First-principles data

Q: What does ωB97M-V//r2SCAN+rVV10 give for atomic O adsorbed on bare GaP(110) (coverage 0.80 per nm²) (remark: the same calculation in r2SCAN+rVV10 missed its lab check; a bond of the surface opens)?
A: The energy of adsorption, negative when adsorption is favorable is -4.66 eV and the adsorption energy referenced to half a gas-phase O2 molecule is -1.98 eV.

Task: estimate the GGA-PBEsol result for aluminum atoms randomly occupying iridium lattice sites in cubic Ir (space group Fm-3m, #225) (defect-to-lattice-site ratio 5.8:100).
Answer: g(EF), electronic density of states per atom at the Fermi level 0.87 states/(eV atom)

Q: What does r2SCAN ΔSCF on r2SCAN+rVV10 geometries give for a surface Cu atom (bonded to 9 Cu, and to O of the adsorbate; 0.1 Å above the adsorbate-free surface's top heavy atom; one of 3 alike) beside reacted N2O (split into N2 (on Cu) and O (on Cu)) on bare Cu(111) (coverage 1.14 per nm²) (remark: other products may be lower)?
A: The Fermi-referenced Cu 2p3/2 XPS binding energy calibrated to a single measured peak is 932.42 eV, the Cu 2p3/2 relative binding energy (substrate line set to zero) is -0.38 eV, the initial-state contribution to the Cu 2p3/2 core-level shift relative to the substrate peak is -0.15 eV and the final-state (screening) contribution to the Cu 2p3/2 binding energy shift from the substrate line is -0.23 eV.

Task: estimate the transition-state theory on rev-vdW-DF2//r2SCAN+rVV10 result for the reaction Ge (second layer) + Si (top layer) → Ge (top layer) + Si (second layer) (direct exchange between the top two layers; the two bonded atoms swap places directly, with no adatom or vacancy to help) on adsorbate-free Si(001)-(2×1) (2.36 nm² simulation cell) (remark: not checked against measurements; a bare dimer is flat rather than buckled in some state).
Answer: log₁₀ of the first-order rate constant for barrier crossing at 400 °C, in s⁻¹ 3.4, log₁₀ of the first-order rate constant for barrier crossing at 600 °C, in s⁻¹ 5.7, log₁₀ of the first-order rate constant for barrier crossing at 800 °C, in s⁻¹ 7.1 and log₁₀ of the first-order rate constant for barrier crossing at 1000 °C, in s⁻¹ 8.1

Q: What does harmonic transition-state theory on RPBE//rev-vdW-DF2 give for the splitting of surface-bound SiOC(CH3)(CHC(CH3)(O)) into surface-bound acac and one Si adatom on the (111) face of Ni (acac: acetylacetonate)?
A: The log10(kf/s⁻¹) at 200 °C is 5.3, the log10(kf/s⁻¹) at 300 °C is 6.7, the log10(kf/s⁻¹) at 400 °C is 7.6 and the log10 kb (s⁻¹ per site, unit coverages) at 300 °C is 10.1.

Task: estimate the HSE06 band edges on the r2SCAN+rVV10 line-up result for a shorted capacitor of polar (Pca21) Hf0.5Zr0.5O2 (001) between Mo(110) electrodes (8 cation planes thick, ordered alloy, bcc Mo strained to fit the film, abrupt single-domain model, polarization counted from cubic fluorite, with 1/2 O added and 1/2 H added for each outermost cation at its top interface, polarized toward the top interface) (remark: this method missed its lab check).
Answer: n-type Schottky barrier with polarisation pointing away from the interface 2.03 eV, electron barrier height for polarization directed toward the interface 1.90 eV, depth of the valence-band maximum below the electrode Fermi level (P away from the interface) 3.73 eV and Φp (P pointing toward the interface) 3.86 eV

Task: estimate the scalar-relativistic ωB97M-V result for an isolated neutral F–Te atom pair (lowest electronic state found, relative to the separated-atom limit) (remark: not checked against measurements).
Answer: pair potential V(r) at r = 1.1 Å 43.49 eV, pair potential V(r) at r = 1.2 Å 23.97 eV, pair potential V(r) at r = 1.3 Å 12.11 eV, pair potential V(r) at r = 1.4 Å 5.003 eV, pair potential V(r) at r = 1.5 Å 0.813 eV and pair potential V(r) at r = 1.6 Å -1.578 eV

Task: estimate the r²SCAN result for an In atom (bonded to 6 O; 2.91 Å from the defect) at interstitial H (charge -1; as a hydroxyl; nearest metals Zn at 2.5 Å, In at 2.6 Å, In at 2.8 Å, In at 2.9 Å and In at 2.9 Å) in In-Zn-O in the amorphous phase (In:Zn at. ratio 5:1) (remark: not checked against measurements; a learned potential made the glass; it may ionize in a larger cell; metals trap two of the electrons, and in HSE06 such forms are almost never as stable as charge +1; includes a lasting rearrangement of the glass; without the cell's charged background, about 0.2 eV higher per unit of positive charge; with the core hole its sign may differ).
Answer: initial-state In 1s core-level binding energy shift relative to the In average in the defect-free film -0.09 eV and initial-state ΔBE(In 1s) vs. the same atom without the defect 0.09 eV

Task: estimate the optB88-vdW//rev-vdW-DF2 result for CH2OH(ads) → CHOH(ads) + H(ads) on Si-terminated CoSi2(111) (remark: not checked against measurements).
Answer: ΔrE for separately adsorbed species 0.17 eV

Task: estimate the r2SCAN+rVV10//rev-vdW-DF2 result for the reaction Ni(EtCp)* → Ni* + (EtCp)* on Si-terminated NiSi2(111) (remark: this method puts whole depositions too far uphill).
Answer: ΔrE for separately adsorbed species 0.36 eV

Q: What does r2SCAN+rVV10 give for polar orthorhombic (Pca21) Hf0.5Zr0.5O2 with Gd on 6.25% of the cation sites and F on 3.12% of the anion sites (stress-free, one quasi-random Hf15Zr15Gd2O62F2 cell, uniform polarization reversal with oxygen crossing the cation planes, through Pbcm) (remark: not checked against measurements)?
A: The polarisation switching barrier is 138.7 meV per formula unit, the energy of the polarization-reversed state with respect to the starting state, for a fixed dopant arrangement is 0.8 meV per formula unit and the half of the polarisation reversal 2P_s along the c-axis is 64.9 μC/cm².

Task: estimate the ωB97M-V//ωB97X-D3(BJ) result for the breakup of the gaseous Ge(OH)⁺ ion into a singly charged germanium cation and neutral OH (remark: not checked against measurements).
Answer: D(0 K) 5.09 eV